DFT results

HSE06@PBE run on orthorhombic WMo3Te8 (space group Pmm2), uniaxial [100] strain of -0.5% finished: calculated band gap = 1.13 eV